the reaction Ir(acac)(CO)2(g) + 27/4 O2(g) → Ir(s) + 7 CO2(g) + 7/2 H2O(g), acac: acetylacetonate; ωB97M-V with measured sublimation enthalpies (remark: this method missed its lab check); ΔH(298 K) of reaction: -29.81 eV
reaction Ni(CH2CHCH2)Cp(g) + 3 Al(CH3)3(g) → NiAl(s) + Al(CH3)2Cp(g) + Al(CH2CHCH2)(CH3)2(g) + 5 CH3(g); ωB97M-V with measured sublimation enthalpies and rev-vdW-DF2's formation energy of the solid (remark: this method missed its lab check); ΔH(298 K) of reaction: 6.00 eV
reaction MoO2Br2(g) + 9 SiH2I2(g) → MoSi2(s) + 2 SiI3OH(g) + 4 SiHI3(g) + SiBr2(g) + 6 H2(g); CCSD(T) with measured sublimation enthalpies and rev-vdW-DF2's formation energy of the solid; ΔH(298 K) of reaction: -4.27 eV
the reaction 2 MoCp2Cl2(g) + 10 N2H4(g) → Mo(s) + MoCl4(g) + 20 HCN(g) + 20 H2(g); ωB97M(2) with measured sublimation enthalpies (remark: the same calculation in ωB97M-V missed its lab check); ΔH(298 K) of reaction: 15.32 eV
reaction Pt(CH3)2(cod)(g) + 11 H2(g) → Pt(s) + 10 CH4(g), cod: 1,5-cyclooctadiene; ωB97M(2) with measured sublimation enthalpies (remark: the same calculation in ωB97M-V missed its lab check); ΔH(298 K) of reaction: -9.32 eV
reaction Ni(dmap)2(g) + 3 SiH2Cl2(g) → NiSi2(s) + CH3N(CH3)CH2C(CH3)O(g) + CH3CHCH2(g) + CH3NCH2(g) + SiCl2(g) + H2(g) + 4 HCl(g) + H2O(g), dmap: 1-dimethylamino-2-propoxide; ωB97M(2) with measured sublimation enthalpies and rev-vdW-DF2's formation energy of the solid (remark: the same calculation in ωB97M-V missed its lab check); ΔH(298 K) of reaction: 5.36 eV
the reaction NiCp(NO)(g) + 6/5 SiH3Cl(g) → NiSi(s) + 4/5 CpH(g) + 1/5 SiCl2(g) + CO(g) + 4/5 HCl(g) + NH3(g); ωB97M(2) with measured sublimation enthalpies and rev-vdW-DF2's formation energy of the solid (remark: the same calculation in ωB97M-V missed its lab check); ΔH(298 K) of reaction: -1.91 eV
reaction 5 TiCpCl3(g) + 63/2 SiH2I2(g) → Ti5Si3(s) + 5 CpH(g) + 21 SiHI3(g) + 15/2 SiCl2(g) + 37/2 H2(g); ωB97M(2) with measured sublimation enthalpies and rev-vdW-DF2's formation energy of the solid (remark: the same calculation in ωB97M-V missed its lab check); ΔH(298 K) of reaction: 15.38 eV
reaction Cu(acac)2(g) + HCOOH(g) → Cu(s) + Hacac(g) + CH3C(CH2)OH(g) + CH2CO(g) + CO2(g), Hacac: acetylacetone (enol), acac: acetylacetonate; ωB97M(2) with measured sublimation enthalpies (remark: the same calculation in ωB97M-V missed its lab check); ΔH(298 K) of reaction: 0.64 eV
the reaction Rh(CH2CHCH2)3(g) + Al(CH3)3(g) → RhAl(s) + 5/2 CH3CHCH2(g) + 9/4 C2H4(g); ωB97M-V with measured sublimation enthalpies and rev-vdW-DF2's formation energy of the solid (remark: this method missed its lab check); ΔH(298 K) of reaction: -2.75 eV
reaction 2 Ni(iPr-dad)2(g) + 3/2 [Al(N(CH3)2)3]2(g) → Ni2Al3(s) + 9 CH3NCH2(g) + 8 CH3CCH(g) + 8 HCN(g) + 33/2 H2(g), iPr-dad: 1,4-diisopropyl-1,4-diazabutadiene; ωB97M(2) with measured sublimation enthalpies and rev-vdW-DF2's formation energy of the solid (remark: the same calculation in ωB97M-V missed its lab check); ΔH(298 K) of reaction: 39.77 eV